## H2Se adsorbed on the clean Co(0001) surface, molecular adsorption, coverage 1.19 nm⁻²
RPBE results
remark: at best metastable, as a reacted form is lower in r2SCAN+rVV10
shortest Se(adsorbate)-Co(surface) bond length: 2.47 Å